DFT (r2SCAN) predicts that a C vacancy with added 2 H near the interface of nitrided SiO2 on the polar faces of 4H-SiC (4H-SiC (0001) Si-face/SiO2 after nitridation, interface 1, 3.8 Å into the 4H-SiC) (remark: one site in one model; not checked against measurements) has a passivation reaction energy (negative if exothermic) exchanging atoms with H2 molecules (Fermi level at mid-gap of 4H-SiC) of -0.29 eV.
hybrid DFT (HSE06) gives Hf on Ga's site with added H near the interface of amorphous Al2O3 on β-Ga2O3(-201) (2.3 Å from interface 1 on the β-Ga2O3 side) (remark: one site in one model; its depth differs with its charge; not checked against measurements) a passivation reaction energy (negative if exothermic) exchanging atoms with H2 molecules (Fermi level at mid-gap of β-Ga2O3) of -0.89 eV.